| crystal | space group | case | method | mean outward relaxation of the nearest neighbours around the defect [Å] | largest displacement magnitude among host-lattice atoms [Å] |
|---|---|---|---|---|---|
| Ga5AlSb6 | Pm | point defect Ga_Sb^{0} (site 2 of 6), periodic cell with 24 atoms | DFT-r2SCAN | -0.141 | 0.167 |
| KCr3O8 | P-1 | point defect V_O^{0} (site 2 of 3), periodic cell with 36 atoms | DFT-HSE06 | 0.858 | 0.869 |